{"formula": "Ti5O2", "sg": "C2/c", "case": "(001) surface, 5.4 Å film", "xc": "DFT-r2SCAN", "vacuum work function [eV]": 3.11}
{"formula": "(110) tetragonal ZrAlMoN3 surface", "sg": "I4mm", "case": "thickness t = 6.5 Å", "xc": "DFT (LDA)", "vacuum work function [eV]": 3.43}
{"formula": "(10-10) hexagonal La6AlTe2 surface", "sg": "P-62m", "case": "thickness t = 22.4 Å", "xc": "DFT-r2SCAN", "vacuum work function [eV]": 2.95}
{"formula": "(100) tetragonal CaAu2Si2 surface", "sg": "I4/mmm", "case": "thickness t = 6.5 Å", "xc": "DFT-r2SCAN", "vacuum work function [eV]": 4.15}